| crystal | space group | theory | remark | magnetic moment [μB/atom] |
|---|---|---|---|---|
| HfO5Sc2 | P-1, No. 2 | r²SCAN | - | 0.00 |
| Na3S16Sc8Zr3 | R3m, No. 160 | r²SCAN | - | 0.00 |
| fluorite-type F2Mg | - | r²SCAN+rVV10 | - | 0.00 |
| HfTe4 | P21/m, No. 11 | r²SCAN+D4 | - | 0.00 |
| Rb2Co3Ni6In6Sn5 | R3m | r²SCAN+rVV10 | the magnetic order is undecided | 0.23 |
| Ga6InNbNi8 | Pm-3m, No. 221 | r²SCAN+rVV10 | - | 0.00 |
| BaHf3O24V8 | P-1, No. 2 | HSE06 | the magnetic order is undecided | 0.17 |
| SnMo2O8 | P-3m1 | r²SCAN | - | 0.00 |
| BaFeO4 | Pnma | r²SCAN+rVV10 | - | 0.00 |
| Al2Au2Dy | P4/nmm, No. 129 | r²SCAN | 4f moments left out | 0.00 |
| Al4C4Hf | P-3m1, No. 164 | HSE06 | - | 0.00 |
| Co2F2O3Te | Pnma, No. 62 | r²SCAN+U | - | 0.00 |
| C3Sc4 | R-3m, No. 166 | r²SCAN+rVV10 | - | 0.00 |
| HfRe2 | P63/mmc, No. 194 | r²SCAN | - | 0.00 |
| S24Sc23Se24Tl | P1, No. 1 | r²SCAN | - | 0.00 |
| Co2V2O7 | P-1 | r²SCAN | - | 0.00 |
| Ba4Sb2Te | I-42d | r²SCAN+rVV10 | - | 0.00 |
| AsGe23O72Si11Tl | P1, No. 1 | r²SCAN | - | 0.00 |
| C2Cr2Mn | Cmcm, No. 63 | PBEsol | the magnetic order is undecided | 0.11 |
| Ba2Sr2Ni8V8O31F | P1 | r²SCAN+U | the magnetic order is undecided | 0.06 |
| FeAsO4 | P3121 | r²SCAN+U | - | 0.00 |
| LiMg4SbTe3 | R3m | r²SCAN+rVV10 | - | 0.00 |
| Ge2Ni2Pd | Cmcm, No. 63 | r²SCAN | - | 0.00 |
| BiKO3 | R-3c, No. 167 | r²SCAN | - | 0.00 |
| ScAlO3 perovskite | Pnma | r²SCAN0 | - | 0.00 |
| Mo16O87SeV16 | Cm, No. 8 | r²SCAN+rVV10 | - | 0.00 |
| As2S11 | P1 | r²SCAN+D4 | - | 0.00 |
| TlLaO3 | Pnma | r²SCAN | - | 0.00 |
| delta-Al3Ni2 | - | r²SCAN | - | 0.00 |
| InIrP6 | Pn-3, No. 201 | r²SCAN | - | 0.00 |
| Br4Na2Sr | Pbam, No. 55 | r²SCAN | - | 0.00 |
| Zr2SnO5 | P21/c | r²SCANh | - | 0.00 |